Simulation summary

loss of one H atom from adsorbed CH2CO to the Mo(110) surface, leaving CHCO* and H* | rev-vdW-DF2 (remark: not checked against measurements) | reaction energy with each species adsorbed separately: -0.57 eV
the reaction C2* → 2 C* on N/Ti-terminated TiN(100) | rev-vdW-DF2 (remark: not checked against measurements) | reaction energy with each species adsorbed separately: 1.00 eV
hydroxylated α-cristobalite SiO2(101) (4.9 OH/nm², single silanols), etch step (*O)3Si(CF3) + HF(g) + H2O(g) → (*O)2SiF(CF3) + *OH + H2O(g) (HF breaking the Si-O back bond, with H2O as the proton's relay), cell area 1.63 nm² | HSE06-D3(BJ)//r²SCAN+rVV10 with a ωB97M-V cluster correction (remark: not checked against measurements; the product is barely a minimum) | energy of the adsorbed products relative to the separated reactants: 0.31 eV
clean a-HfO2, ligand transfer O* + NbCl5 → O-NbCl4* + Cl*, which hands Cl to a top Hf atom (originally bonded to 5 O), 1.19 nm² supercell | RPBE//r²SCAN+rVV10 (remark: not checked against measurements; one patch of a glass that a learned potential made; the ligand ends on another atom) | energy of reaction at the most stable site found, referenced to the separated reactants: -1.51 eV
NH2NH* dissociation into NH2* and NH* on Ir(111) | rev-vdW-DF2 (remark: not checked against measurements) | reaction energy with each species adsorbed separately: -1.06 eV
the reaction CH3NH* → CH3* + NH* on Ru(0001) | RPBE//rev-vdW-DF2 (remark: not checked against measurements) | reaction energy with each species adsorbed separately: -0.69 eV
Hf2Si2O5N2 in non-crystalline form, reaction Hf-N + H2O → Hf-OH + H-N of one molecule with one Hf-N bond, mean from a sample of 3 typical bonds | r²SCAN on r²SCAN+rVV10 geometries (remark: the same calculation in r2SCAN+rVV10 missed its lab check on reaction energies; a learned potential made the glass; the search is unsure in glasses with a metal; many such bonds gave no path; at some sites the attacked bond doesn't fully break) | ΔE_rxn (vs. free molecule + empty glass, negative = favourable): 0.48 eV
loss of one H atom from adsorbed CH2N to the Rh(111) surface, leaving HCN* and H* | optB88-vdW//rev-vdW-DF2 (remark: not checked against measurements) | reaction energy with each species adsorbed separately: 0.20 eV
CHNH2(ads) → CNH2(ads) + H(ads) on C54-TiSi2(131) (Si/Ti termination, a < b < c) | r²SCAN+rVV10//rev-vdW-DF2 (remark: not checked against measurements) | reaction energy with each species adsorbed separately: 0.26 eV
dimerized Si(100)-(2×1) surface saturated with one Cl atom per dimer atom, reaction Cl* + AsH3 → AsH2* + HCl, surface cell area 1.18 nm² | optB88-vdW//r²SCAN+rVV10 (remark: not checked against measurements; the gaseous product is hardly bound there) | reaction energy to the adsorbed products, relative to the separated reactants: 0.46 eV
SiCl3F* → SiCl3* + F* on the Si-terminated NiSi2(111) surface | optB88-vdW//rev-vdW-DF2 (remark: not checked against measurements) | reaction energy with each species adsorbed separately: -0.82 eV
AlBr2Cl* → AlBrCl* + Br* on the Al-terminated Al3Ta(110) surface | RPBE//rev-vdW-DF2 (remark: this method puts whole depositions too far uphill) | reaction energy with each species adsorbed separately: 0.26 eV
clean In2O3(111) slab with the bixbyite structure, ligand transfer O* + NbCl5 → O-NbCl4* + Cl*, which hands Cl to a top In atom (originally bonded to 5 O), 1.78 nm² supercell | RPBE//r²SCAN+rVV10 (remark: not checked against measurements; other bonds change too) | energy change from the separated reactants to the product: -1.28 eV | energy of reaction at the most stable site found, referenced to the separated reactants: -1.81 eV
CH* → C* + H* on Al/Co-terminated CoAl(110) | RPBE//rev-vdW-DF2 (remark: not checked against measurements) | reaction energy with each species adsorbed separately: 0.16 eV
cyclo[CCCHCHCH]* → cyclo[CCCCHCH]* + H* on Al/Ir-terminated IrAl(110) | r²SCAN+rVV10//rev-vdW-DF2 (remark: not checked against measurements) | reaction energy with each species adsorbed separately: 1.16 eV
MoO(OH)(a) + H(a) → MoO(a) + H2O(a) reaction on the Si-terminated (10-11) slab of hexagonal MoSi2 | optB88-vdW//rev-vdW-DF2 (remark: this method puts whole depositions too far uphill) | reaction energy with each species adsorbed separately: 1.51 eV